{"formula": "C on O's site near the interface of amorphous Al2O3 on amorphous InGaZnO4", "case": "1.2 Å into the amorphous InGaZnO4 from interface 1", "xc": "r2SCAN", "remark": "one site in one model; shallow levels aren't counted; includes a wider rearrangement of the stack; its depth differs with its charge", "stable charge state q for any E_F in the a-InGaZnO₄ gap [e]": 6}